NbVB6 (space group Cm) / MACE-MPA-0 (machine-learned potential) / minimum optical phonon frequency ω_min at the Γ point (imaginary modes negative) 228.3 1/cm
Au2IrMg3 (space group P4/mmm, tetragonal) / PBEsol / minimum optical phonon frequency ω_min at the Γ point (imaginary modes negative) 60.58 1/cm
La2Pd4Pt3 (space group Fmmm, orthorhombic) / MACE-MPA-0 (machine-learned potential) / minimum optical phonon frequency ω_min at the Γ point (imaginary modes negative) 33.11 1/cm
ordered Ta0.625Nb0.375 (space group Im-3m, cubic) / rev-vdW-DF2 / minimum optical phonon frequency ω_min at the Γ point (imaginary modes negative) 98.07 1/cm
Mg3Pt2Cd2 (space group R-3m) / HSE06 / minimum optical phonon frequency ω_min at the Γ point (imaginary modes negative) 49.85 1/cm
SSeSn (space group P63mc, hexagonal) / PET-OMat-S+D3(BJ) (machine-learned potential) / minimum optical phonon frequency ω_min at the Γ point (imaginary modes negative) 25.33 1/cm
MoO12Te3 (space group Pmmm, orthorhombic) / MACE-MPA-0 (machine-learned potential) / minimum optical phonon frequency ω_min at the Γ point (imaginary modes negative) -213.1 1/cm
Mn7NiN2 (space group P4/mmm) / MACE-MPA-0 (machine-learned potential) / minimum optical phonon frequency ω_min at the Γ point (imaginary modes negative) 98.05 1/cm
MnPdPtTe6 (space group P312, trigonal) / MACE-MPA-0 (machine-learned potential) / minimum optical phonon frequency ω_min at the Γ point (imaginary modes negative) 59.82 1/cm
Cl4Li2Mn (space group I-42m, tetragonal) / MACE-MPA-0 (machine-learned potential) / minimum optical phonon frequency ω_min at the Γ point (imaginary modes negative) 75.81 1/cm
AuScSn (space group P63/mmc, hexagonal) / PBEsol / minimum optical phonon frequency ω_min at the Γ point (imaginary modes negative) -37.42 1/cm
BiCd2GaO6 (space group R3, rhombohedral) / MACE-MPA-0 (machine-learned potential) / minimum optical phonon frequency ω_min at the Γ point (imaginary modes negative) 90.45 1/cm
Al4P3As (space group R3m) / r²SCAN / minimum optical phonon frequency ω_min at the Γ point (imaginary modes negative) 74.59 1/cm / average ε_∞ 7.532 / mean long-wavelength refractive index 2.744 / refractive index difference n_e − n_o 0.001
CO2 (space group P42/mnm), at 1.5 GPa / HSE06+D3 / minimum optical phonon frequency ω_min at the Γ point (imaginary modes negative) 106.5 1/cm
CH3Cl (space group P21/c, monoclinic), at 2 GPa / r2SCAN+D3(BJ) / minimum optical phonon frequency ω_min at the Γ point (imaginary modes negative) 55.26 1/cm